First-principles data

InAl5N3As3 in Cm by r²SCAN50 => computed max. energy gap near EF 2.599 eV, computed energy gap between occupied and unoccupied states 2.599 eV